Calculated properties

According to ωB97M-V/SMD//B3LYP-D4 with 12 explicit outer waters plus a DLPNO-CCSD(T) correction found without them, the aqueous-phase conversion of [GaF2(H2O)4]⁺ to [GaF2(OH)(H2O)3] with release of H⁺ (remark: the same calculation in ωB97M-V/SMD missed its lab check; the method's mean absolute error on like measurements is 1.9 log units) has a pKa at 25 °C of 6.5.
According to LC-ωPBE-D3(BJ)/SMD//B3LYP-D4 with no outer waters and a literature proton hydration energy, the deprotonation of aqueous [ZnF2(H2O)4] to give [ZnF2(OH)(H2O)]⁻, 2 H2O and H⁺ (remark: the same calculation in ωB97M-V/SMD missed its lab check; the method's mean absolute error on like measurements is 4.1 log units) has a pKa at 25 °C of 6.6.
At the ωB97M-V/C-PCM//B3LYP-D4 with no outer waters and a literature proton hydration energy level, the aqueous equilibrium [Ru(NH3)2(H2O)4]²⁺ ⇌ [Ru(NH3)2(OH)(H2O)3]⁺ + H⁺ (remark: the same calculation in ωB97M-V/SMD missed its lab check) shows a pKa at 25 °C of 10.3.
At the ωB97M-V/SMD//B3LYP-D4 with no outer waters and a literature proton hydration energy level, the aqueous equilibrium [Au(NH3)(H2O)3]³⁺ ⇌ [Au(NH3)(OH)(H2O)2]²⁺ + H⁺ (remark: this method missed its lab check; the method's mean absolute error on like measurements is 4.1 log units) shows a pKa at 25 °C of -17.0 and a standard Gibbs energy of reaction at 25 °C of -96.8 kJ/mol.
At the LC-ωPBE-D3(BJ)/SMD//B3LYP-D4 with no outer waters and a literature proton hydration energy level, the acid dissociation [NbO(O2)(OH)2(H2O)2]⁻ ⇌ [NbO(O2)(OH)3(H2O)]²⁻ + H⁺ in aqueous solution (ligand, in any protonation state: peroxide) (remark: the same calculation in ωB97M-V/SMD missed its lab check; the method's mean absolute error on like measurements is 4.1 log units) shows a pKa at 25 °C of 13.6.
At the PBE0-D3(BJ)/SMD//B3LYP-D4 with no outer waters and a literature proton hydration energy level, the aqueous-phase conversion of [Al(OH)2(H2O)3]⁺ to [Al(OH)3(H2O)2] with release of H⁺ (remark: the same calculation in ωB97M-V/SMD missed its lab check; the method's mean absolute error on like measurements is 4.1 log units) shows a pKa at 25 °C of 3.1.
According to ωB97M-V/SMD//B3LYP-D4 with 12 explicit outer waters, the dissociation C4H6O4 ⇌ C4H5O4⁻ + H⁺ in water (ligand, in any protonation state: succinate) (remark: the method's mean absolute error on like measurements is 1.1 log units) has a pKa at 25 °C of 4.8 and a standard Gibbs energy of reaction at 25 °C of 27.3 kJ/mol.
At the ωB97M-V/C-PCM//B3LYP-D4 with no outer waters and a literature proton hydration energy level, the dissociation of aqueous [WO(C6H6O7)(OH)2] into H⁺ and [WO2(C6H6O7)(OH)]⁻ (ligand, in any protonation state: citrate) (remark: the same calculation in ωB97M-V/SMD missed its lab check) shows a pKa at 25 °C of -1.7.
At the ωB97M-V/C-PCM//B3LYP-D4 with no outer waters and a literature proton hydration energy level, the acid dissociation [In(HSO4)(H2O)5]²⁺ ⇌ [In(SO4)(H2O)5]⁺ + H⁺ in water (ligand, in any protonation state: sulfate) (remark: the same calculation in ωB97M-V/SMD missed its lab check) shows a pKa at 25 °C of -11.2.
At the LC-ωPBE-D3(BJ)/SMD//B3LYP-D4 with no outer waters and a literature proton hydration energy level, the acid ionization of [Ru(NH2OH)2(H2O)4]³⁺ in water to H⁺ and the conjugate base [Ru(NH2OH)2(OH)(H2O)3]²⁺ (ligand, in any protonation state: hydroxylamine) (remark: the same calculation in ωB97M-V/SMD missed its lab check; the method's mean absolute error on like measurements is 4.1 log units) shows a pKa at 25 °C of -4.7.
At the ωB97M-V/SMD//B3LYP-D4 with 12 explicit outer waters plus a DLPNO-CCSD(T) correction found without them level, the dissociation of aqueous [GeF(OH)3(H2O)] into H⁺ and [GeF(OH)4]⁻ (remark: the same calculation in ωB97M-V/SMD missed its lab check; the method's mean absolute error on like measurements is 1.9 log units) shows a pKa at 25 °C of 6.5.
At the r2SCAN-D4/SMD//B3LYP-D4 with no outer waters and a literature proton hydration energy level, the aqueous-phase conversion of [Sr(H2PO4)(H2O)7]⁺ to [Sr(HPO4)(H2O)7] with release of H⁺ (ligand, in any protonation state: phosphate) (remark: the same calculation in ωB97M-V/SMD missed its lab check; the method's mean absolute error on like measurements is 4.0 log units) shows a pKa at 25 °C of 6.8.
At the PBE0-D3(BJ)/SMD//B3LYP-D4 with 12 explicit outer waters level, the acid dissociation [Al(C2H3O2)(H2O)5]²⁺ ⇌ [Al(C2H3O2)(OH)(H2O)4]⁺ + H⁺ in water (ligand, in any protonation state: acetate) (remark: the same calculation in ωB97M-V/SMD missed its lab check; the method's mean absolute error on like measurements is 2.2 log units) shows a pKa at 25 °C of 2.4.
At the PBE0-D3(BJ)/SMD//B3LYP-D4 with 12 explicit outer waters level, the acid dissociation [WO2(C3H2O4)(OH)(H2O)]⁻ ⇌ [WO2(C3H2O4)(OH)2]²⁻ + H⁺ in aqueous solution (ligand, in any protonation state: malonate) (remark: the same calculation in ωB97M-V/SMD missed its lab check; the method's mean absolute error on like measurements is 2.2 log units) shows a pKa at 25 °C of 2.6.
According to r2SCAN-D4/SMD//B3LYP-D4 with 12 explicit outer waters, the aqueous conversion of Si(C2H4NO2)(OH)3 and H2O into the Si(C2H4NO2)(OH)4⁻ anion and H⁺ (ligand, in any protonation state: glycinate) (remark: the same calculation in ωB97M-V/SMD missed its lab check; the method's mean absolute error on like measurements is 2.6 log units) has a pKa at 25 °C of 6.4.
At the ωB97M-V/SMD//B3LYP-D4 with no outer waters and a literature proton hydration energy level, the aqueous deprotonation with ligand loss [Zn(C3H3O4)(H2O)5]⁺ → [Zn(C3H2O4)(H2O)4] + H2O + H⁺ (ligand, in any protonation state: malonate) (remark: this method missed its lab check; the method's mean absolute error on like measurements is 4.1 log units) shows a pKa at 25 °C of -0.7 and a standard Gibbs energy of reaction at 25 °C of -3.9 kJ/mol.